First-principles data

PBE gives ordered KTa₀.₅Nb₀.₅O₃ in P4mm (+0.8% (001) biaxial strain) a ΔE vs. the undeformed cell of 1.765 meV per atom and a mean in-plane stress (negative in compression) of 2.841 GPa.
PBEsol predicts that α-Si3N4 in P31c (-2.25% biaxial strain in the (0001) plane) (remark: doubtful) has a ΔE vs. the undeformed cell of 16.24 meV per atom.
EDIP (force field) predicts that 8H-silicon carbide in P6₃mc (under uniaxial strain of -3% in the [0001] direction) has a ΔE vs. the undeformed cell of 12.06 meV per atom and an axial stress under uniaxial loading (tensile positive) of -12.33 GPa.
SevenNet-l3i5 (machine-learned potential) gives ZrTi₅N₆ in C2/m (-2% (001) biaxial strain) a ΔE vs. the undeformed cell of 12.69 meV per atom and a mean in-plane stress (negative in compression) of -10.33 GPa.
PBE+D3(BJ) gives ordered In₀.₇₅Ga₀.₂₅Se in P3m1 (+2% (0001) biaxial strain, out-of-plane dimension fixed) a ΔE vs. the undeformed cell of 5.273 meV per atom and a mean in-plane stress (negative in compression) of 1.638 GPa.
PBE predicts that KNbSe₂ in P6₃/mmc (-1% (0001) biaxial strain) has a ΔE vs. the undeformed cell of 2.105 meV per atom and a mean in-plane stress (negative in compression) of -1.355 GPa.
SevenNet-l3i5 (machine-learned potential) gives ordered PbZr₀.₅Ti₀.₅O₃ in Amm2 (under uniaxial strain of +1% in the [100] direction) a ΔE vs. the undeformed cell of 0.455 meV per atom and an axial stress under uniaxial loading (tensile positive) of 1.026 GPa.
PBEsol gives InAlNSb in Cm (+1% (010) biaxial strain) (remark: doubtful) a ΔE vs. the undeformed cell of 0.874 meV per atom.
PET-OMat-S (machine-learned potential) gives ordered TiSi₀.₅Ge₀.₅ in Pmmm ([001]–[010] shear strain: +2.25%) a ΔE vs. the undeformed cell of -0.024 meV per atom and a shear stress of -0.088 GPa.
MEAM (force field) predicts that Co₄Pd in Cmcm (+3% [100] uniaxial strain, lateral dimensions fixed) has a ΔE vs. the undeformed cell of 12.91 meV per atom and an axial stress under uniaxial loading (tensile positive) of 11.03 GPa.
PBEsol gives Hf2ZrTiN4 in Cm (+3% biaxial strain in the (010) plane, other dimensions held) (remark: doubtful) a ΔE vs. the undeformed cell of 37.43 meV per atom.
PBE gives Ca₃Al₂N₄ in C2/c (under uniaxial strain of -1% in the [001] direction) a ΔE vs. the undeformed cell of 0.635 meV per atom and an axial stress under uniaxial loading (tensile positive) of -1.429 GPa.
vdW-DF-cx predicts that WSSe in P6̄m2 (-3% (0001) biaxial strain, out-of-plane dimension fixed) has a ΔE vs. the undeformed cell of 31.60 meV per atom and a mean in-plane stress (negative in compression) of -9.531 GPa.
PBE gives ordered Ge₀.₈₇₅Si₀.₁₂₅ in P3m1 (-1% (0001) biaxial strain) a ΔE vs. the undeformed cell of 2.302 meV per atom and a mean in-plane stress (negative in compression) of -1.658 GPa.
PBE gives ordered Cd₀.₅Zn₀.₅O in Pmc2₁ (under uniaxial strain of +1% in the [100] direction) a ΔE vs. the undeformed cell of 0.336 meV per atom and an axial stress under uniaxial loading (tensile positive) of 0.821 GPa.
Stillinger-Weber (force field) predicts that ordered Cd₀.₅Zn₀.₅S₀.₂Te₀.₈ in Cm (+2% (100) biaxial strain) has a ΔE vs. the undeformed cell of 6.889 meV per atom and a mean in-plane stress (negative in compression) of 1.867 GPa.
PBEsol predicts that Li₂SrNb₂O₇ in I4/mmm (+3% (001) biaxial strain) has a ΔE vs. the undeformed cell of 20.58 meV per atom and a mean in-plane stress (negative in compression) of 9.345 GPa.
MACE-MPA-0 (machine-learned potential) gives CdB₂HfO₆ in R3̄ (+2.4% (0001) biaxial strain, out-of-plane dimension fixed) a ΔE vs. the undeformed cell of 13.62 meV per atom and a mean in-plane stress (negative in compression) of 7.684 GPa.
PBEsol gives ordered TlGaSe₀.₅Te₁.₅ in Fmm2 (under uniaxial strain of -0.75% in the [100] direction) a ΔE vs. the undeformed cell of 0.350 meV per atom and an axial stress under uniaxial loading (tensile positive) of -0.487 GPa.
LDA gives ordered CdS₀.₆₂₅Se₀.₃₇₅ in Pm (under uniaxial strain of +0.5% in the [001] direction) a ΔE vs. the undeformed cell of 0.085 meV per atom and an axial stress under uniaxial loading (tensile positive) of 0.257 GPa.
PBEsol gives ordered Mg₀.₅Zn₀.₅SnO₃ in R3 (+2% (0001) biaxial strain, out-of-plane dimension fixed) a ΔE vs. the undeformed cell of 10.81 meV per atom and a mean in-plane stress (negative in compression) of 7.671 GPa.
PET-MAD-S 1.6 (machine-learned potential) gives Rb₃TaO₈ in I4̄2m (under uniaxial strain of -1.2% in the [100] direction) a ΔE vs. the undeformed cell of 0.525 meV per atom and an axial stress under uniaxial loading (tensile positive) of -0.847 GPa.
SevenNet-0 (machine-learned potential) predicts that LiAg3 in I4/mmm (+1% biaxial strain in the (001) plane) has a ΔE vs. the undeformed cell of 0.440 meV per atom and a mean in-plane stress (negative in compression) of 0.383 GPa.
PBEsol predicts that YSc₄N₅ in C2/m (+1% (001) biaxial strain) has a ΔE vs. the undeformed cell of 3.006 meV per atom and a mean in-plane stress (negative in compression) of 4.304 GPa.
PBEsol predicts that Rb₂Pd₃Se₄ in Fddd (+1% [010] uniaxial strain, lateral dimensions fixed) has a ΔE vs. the undeformed cell of 0.204 meV per atom and an axial stress under uniaxial loading (tensile positive) of 0.439 GPa.
r2SCAN gives ordered Ba₀.₇₅Sr₀.₂₅O in Pm3̄m ([110]–[001] shear strain: +1.5%) a ΔE vs. the undeformed cell of 0.543 meV per atom and a shear stress of 0.569 GPa.
SevenNet-l3i5 (machine-learned potential) predicts that Fe3AlO6 in R3 (-0.8% uniaxial strain along [0001]) has a ΔE vs. the undeformed cell of 0.457 meV per atom and an axial stress under uniaxial loading (tensile positive) of -1.830 GPa.
SevenNet-l3i5 (machine-learned potential) gives GaAlO3 in Cm (+4.5% uniaxial strain along [100], other dimensions held) a ΔE vs. the undeformed cell of 14.01 meV per atom and an axial stress under uniaxial loading (tensile positive) of 9.295 GPa.
optB88-vdW gives SnSi2Ge3 in Imm2 (+1% uniaxial strain along [001]) a ΔE vs. the undeformed cell of 0.634 meV per atom and an axial stress under uniaxial loading (tensile positive) of 0.810 GPa.
PBEsol predicts that scandium(III) telluride in C2/c (+2% (001) biaxial strain) has a ΔE vs. the undeformed cell of 4.518 meV per atom and a mean in-plane stress (negative in compression) of 1.574 GPa.
SevenNet-0 (machine-learned potential) gives a sheet of InGaSSe (-1.5% biaxial strain in its plane) a ΔE vs. the undeformed cell of 3.348 meV per atom and an avg. in-plane σ_2D (tension > 0) of -1.161 N/m.
SevenNet-0 (machine-learned potential) gives AlSb in F-43m (+1.5% uniaxial strain along [001]) a ΔE vs. the undeformed cell of 0.840 meV per atom and an axial stress under uniaxial loading (tensile positive) of 0.603 GPa.